First-principles data

Q: What does r²SCAN give for the complex formed by hafnium-site strontium and hafnium-site niobium in monoclinic HfO₂ in P2₁/c, No. 14 (q = -1) (remark: such values missed their lab check)?
A: The initial-state O 1s ΔBE referenced to the defect-free host (1 atom, distance to defect center 3.2 Å, algebraic minimum over 2 nonequivalent sites at that distance) is -0.58 eV, the initial-state O 1s core-level binding energy shift relative to the pristine crystal for an atom 3.2 Å from the defect center (higher value of 2 inequivalent site types at that distance) is -0.40 eV, the initial-state chemical shift of the oxygen 1s binding energy for one atom 3.4 Å from the centre of the defect, referenced to the perfect lattice is 0.01 eV, the initial-state chemical shift of the oxygen 1s binding energy for one atom 3.6 Å from the centre of the defect, referenced to the perfect lattice is -0.64 eV, the initial-state chemical shift of the oxygen 1s binding energy for one atom 3.8 Å from the centre of the defect, referenced to the perfect lattice is 0.13 eV and the initial-state chemical shift of the oxygen 1s binding energy for one atom 4.0 Å from the centre of the defect, referenced to the perfect lattice is -0.66 eV.

Task: estimate the r²SCAN result for the complex formed by hafnium-site yttrium and hafnium-site titanium in ordered Hf₀.₅Zr₀.₅O₂ in Pc, No. 7 (ferroelectric orthorhombic phase with alternating (001) planes of Hf and Zr, q = -1) (remark: such values missed their lab check).
Answer: average change in oxygen 1s binding energy from its perfect-crystal value for 2 atoms 3.0 Å from the defect center (initial-state approximation) -0.32 eV, initial-state chemical shift of the oxygen 1s binding energy for one atom 3.2 Å from the centre of the defect, referenced to the perfect lattice -0.05 eV, initial-state chemical shift of the oxygen 1s binding energy for one atom 3.7 Å from the centre of the defect, referenced to the perfect lattice -0.06 eV, initial-state chemical shift of the oxygen 1s binding energy for one atom 3.8 Å from the centre of the defect, referenced to the perfect lattice -0.08 eV, initial-state O 1s ΔBE referenced to the defect-free host (1 atom, distance to defect center 3.9 Å, algebraic minimum over 2 nonequivalent sites at that distance) -0.36 eV and initial-state O 1s core-level binding energy shift relative to the pristine crystal for an atom 3.9 Å from the defect center (higher value of 2 inequivalent site types at that distance) -0.17 eV